Computed values

1. Al<sub>3</sub>Zn<sub>3</sub>Cu<sub>3</sub>Ni<sub>2</sub>Co [Cmm2, No. 35]: DFT-r2SCAN density of states within about 0.4 eV of the Fermi energy 0.423 states/eV per atom, highest Γ-point phonon frequency of the simulation cell 352.8 cm⁻¹, energy relative to the composition-weighted average of NiCuZnAl and CoCuZnAl in their P4mm forms 14.87 meV per atom
2. Ta<sub>4</sub>Hf<sub>4</sub>SiGe<sub>3</sub> [Amm2, No. 38]: HSE03 density of states within about 0.4 eV of the Fermi energy 0.378 states/eV per atom
3. GaPdCr<sub>4</sub>S<sub>8</sub> [F-43m, No. 216]: DFT (LDA) density of states within about 0.4 eV of the Fermi energy 0.503 states/eV per atom, spin polarization ratio near the Fermi energy 56.78 %, largest local spin magnetic moment μ<sub>spin</sub> 2.746 μ_B
4. Ba2Te2SeS3 [Fmm2]: DFT-HSE06 density of states within about 0.4 eV of the Fermi energy 0.089 states/eV per atom, highest Γ-point phonon frequency of the simulation cell 253.5 cm⁻¹
5. In<sub>4</sub>AgZn<sub>3</sub>Zr<sub>4</sub> [Imm2, No. 44]: DFT-PBEsol density of states within about 0.4 eV of the Fermi energy 0.475 states/eV per atom, highest Γ-point phonon frequency of the simulation cell 223.1 cm⁻¹
6. Y<sub>2</sub>O [Fddd, No. 70]: DFT-PBEsol density of states within about 0.4 eV of the Fermi energy 0.684 states/eV per atom, highest Γ-point phonon frequency of the simulation cell 353.9 cm⁻¹
7. Zn<sub>2</sub>Ni<sub>3</sub>CoSc<sub>6</sub> [I4mm, No. 107]: optB88-vdW density of states within about 0.4 eV of the Fermi energy 0.726 states/eV per atom
8. C54 TiSi2 [Fddd]: DFT-HSE06 density of states within about 0.4 eV of the Fermi energy 0.280 states/eV per atom